compound; space group; case; theory; remark; result
bare Ag(111); -; ordered monolayer of the thiol C11H22S (R-SH → RS* + ½ H2, R = undec-10-enyl), 3.97 molecules per nm², 2 per cell; BEEF-vdW on rev-vdW-DF2 geometries; "this kind of calculation missed its lab check; without the metal adatoms that real thiolates bind; such changes were mostly too negative"; overlayer-induced change in work function ΔW -0.23 eV
Hf/Ir(100) (single adatom); -; -; transition-state theory on r2SCAN+rVV10; this method missed its lab check on barriers; "adatom hop rate per path along the easy diffusion direction at 25 °C 2e-10 s⁻¹; adatom hop rate per path along the easy diffusion direction at 100 °C 5.3e-06 s⁻¹; adatom hop rate per path along the easy diffusion direction at 250 °C 0.59 s⁻¹; adatom hop rate per path along the easy diffusion direction at 400 °C 370 s⁻¹"
bond-breaking step N2O* → NO* + nitrogen adatom on molybdenum (110) with a preadsorbed N(CH3)2 density of 4.5 nm⁻²; -; cell cross-section 1.12 nm^2; harmonic transition-state theory on rev-vdW-DF2; "this method missed its lab check on clean surfaces' barriers; an adsorbed state may be short-lived; it may split as it lands; the layer rearranges into a higher form than its reference, and a lower one may exist; no saddle, as the path falls straight to the products"; "200 °C forward rate constant, log10(k/s⁻¹) 11.6; 300 °C forward rate constant, log10(k/s⁻¹) 12.0; 400 °C forward rate constant, log10(k/s⁻¹) 12.3"
pre-reaction complex of the gas-phase silylation MoI4 + SiHCl3 → Mo(SiCl3)I3 + HI; -; spin triplet; PW6B95-D3(BJ)//ωB97X-D3(BJ); not checked against measurements; enthalpy relative to the separated reactants at 298 K -16.9 kJ/mol
thermal ALD of TiSi2 on Si-terminated C49-TiSi2(021) (axes a < c < b) from Ti(N(CH3)2)2Cl2, then SiH4, then H2; -; doses: 10 Pa for 2 s then 100 Pa for 10 s then 100 Pa for 10 s, with 5 s purges; a mean-field microkinetic model on optB88-vdW//rev-vdW-DF2 (worse than guessing on published processes); "this model missed its lab check; growth from the precursor alone may be false; the model has no sink for the precursor's carbon, so any that stays limits growth; some by-products' volatility is assumed; self-limited growth, with solid SiC favoured; the precursor alone deposits more if its residues can form a compound; not yet steady"; "net growth per cycle of silicon at a deposition temperature of 400 °C 2.1 atoms/nm²; net growth per cycle of titanium at a deposition temperature of 400 °C 1.1 atoms/nm²"
alpha-quartz GeO2; P3121; Hf on Ge's site next to interstitial H, charge +1; r²SCAN; such values missed their lab check; "initial-state O 1s core-level shift ΔEB with respect to the perfect crystal for the atom at 0.9 Å from the defect centre 1.99 eV; initial-state O 1s core-level shift ΔEB with respect to the perfect crystal for the atom at 2.3 Å from the defect centre 0.28 eV; initial-state Ge 2p core-level shift ΔEB with respect to the perfect crystal for the atom at 2.6 Å from the defect centre 1.13 eV; initial-state O 1s core-level binding-energy shift relative to the perfect crystal, averaged over 2 atoms 2.9 Å from the defect center (3rd highest value among 3 site types at that distance) 0.21 eV; initial-state O 1s core-level binding energy shift relative to the pristine crystal for an atom 2.9 Å from the defect center (2nd highest value among 3 inequivalent site types at that distance) 0.78 eV; oxygen 1s initial-state core-level shift (CLS) in binding energy with respect to the pristine crystal, for the one atom with the highest value among 3 inequivalent types 2.9 Å from the center of the defect 1.14 eV"
cadmium selenide; P6_3mc; wurtzite, (10-10)[-12-10] shear, all other stress components relaxed; r²SCAN; -; "τ_true(γ = 1.4%) 0.20 GPa; τ_true(γ = 3.5%) 0.50 GPa; τ_true(γ = 7%) 0.96 GPa; τ_true(γ = 10.5%) 1.36 GPa; τ_true(γ = 14%) 1.69 GPa; τ_true(γ = 17.5%) 1.94 GPa"
bare zinc-blende ZnS(110); -; "etch step (*Br)(*SH)2ZnBr → the surface without it + ZnBr2(g) (ZnBr2 leaving; once the site has reacted with 2 HBr), 1.22 nm^2 surface supercell"; HSE06-D3(BJ)//r2SCAN+rVV10; not checked against measurements; net reaction energy after product desorption 1.41 eV